Computed values

PBE0-D3(BJ)/SMD//B3LYP-D4 predicts that Ge–Si bond cleavage in Ge(SiH3)(OH)2-SiH3 (a cluster model of SiGe) by H2F3⁻ in aqueous solution (direct mechanism with no adduct intermediate, 3 additional explicit waters, etchant concentration 1 mol/L) (remark: this method missed its lab check; ωB97M-V's barriers for Ge and SiGe are far above those from measured etch rates) has a free energy of activation ΔG_act (25 °C, max. rise from reactants or any prior minimum) of 136.9 kJ mol⁻¹ and a log10 of the per-bond transition state theory rate in s⁻¹ at 25 °C in 1 M etchant of -11.2.
LC-ωPBE-D3(BJ)/SMD//B3LYP-D4 gives the oxidation of the Si-Si bond in the silicon cluster model Si(SiH3)2(OH)-SiH3 by aqueous H2O2/HF (3 further explicit waters, etchant at 1 mol/L, its parts already together, an alternative to the lowest path found, multistep oxidation) (remark: this method missed its lab check) a free energy of activation ΔG_act (25 °C, max. rise from reactants or any prior minimum) of 121.7 kJ mol⁻¹.
LC-ωPBE-D3(BJ)/SMD//B3LYP-D4 gives the Si–O bond-breaking reaction of water with SiF3-OSi(OH)3 (a cluster mimicking SiO2) promoted by aqueous ethane-1,2-diamine (1 M etchant, 3 more waters treated explicitly, associative channel, distinct from the lowest-lying path found) (remark: this method missed its lab check) a free energy of activation ΔG_act (25 °C, max. rise from reactants or any prior minimum) of 41.1 kJ mol⁻¹.
LC-ωPBE-D3(BJ)/SMD//B3LYP-D4 predicts that the cleavage of the Sc–O bond by HF in water for the ScF2(H2O)-OSc(OH)2(H2O) cluster model of Sc2O3 (extra explicit waters: 3, etchant: 1 M, path: new group binds to the metal first) (remark: this method missed its lab check; rough, as its top isn't a saddle; the metal has fewer neighbors than in many solids, so may react far more easily than its film; the metal may hold too few waters; ωB97M-V's barriers on metals are below measured ones; forms with a further bridge, which can be much lower, were left out) has a free energy of activation ΔG_act (25 °C, max. rise from reactants or any prior minimum) of 46.7 kJ mol⁻¹ and a log10 of the per-bond transition state theory rate in s⁻¹ at 25 °C in 1 M etchant of 4.6.